CaSn(BO3)2 [R-3] by r²SCANh => static k value 8
alpha-GeSe [Pnma] by rev-vdW-DF2 => ΔHf -0.2 eV atom⁻¹ [measured: formation enthalpy = -50.3 kJ/mol (298.15 K, fluorine combustion calorimetry)]
Ag₂CdSiS₄ [I4̄], temperature: 300 by DFT-HSE06 => component of the lattice thermal conductivity tensor along c at 300 K (DFT-HSE06, BTE) 0.70 W/(m K)
tantalum chromium boride Ta₂CrB₂ [P4/mbm] by DFT-r2SCAN => spectral bandwidth of optical hyperbolicity 0.00 eV, C* (CIE L*C*h) 2, lightness in CIE L*a*b* colour space 77, a* -1, CIE 1976 colour parameter b* 2, minimum plasma energy over polarizations 2.41 eV
potassium zirconium selenide KZr₄Se₈ [R3̄m] by DFT-r2SCAN => bulk modulus B0 21 GPa
indium zirconium sulfide InZr₄S₈ [R3̄m] by DFT-r2SCAN => polarised reflectance contrast ΔR at 555 nm 10 points
Rh4ZnSi2 [P4/mmm] by DFT-r2SCAN => ρ_calc 9.37 g/cm3, decomposition energy (negative if stable) 9 meV/atom, cohesive energy per atom 5.41 eV atom⁻¹, DOS at EF 0.31 per eV per atom
Sb₃AsS₆ [Pmc2₁] by r²SCAN+rVV10 => calculated Kane energy EP of the lowest direct interband transition 0.11 eV